Ge2H4O2SSe (Pc), at 2 GPa
functional: optB88-vdW
electron effective mass m*: 0.66 m0